HSE06 ΔSCF on r2SCAN+rVV10 geometries run on F-terminated bixbyite Y2O3(111) (9.3 F nm⁻²), surface Y atom (bonded to 4 O and 2 F; 0.9 Å below the surface's top heavy atom) (remark: its lab check passed, but had no case like this; one of several forms of this termination; less sure for a transition metal in a compound) finished: XPS chemical shift of Y 3d5/2 from the substrate component = 1.26 eV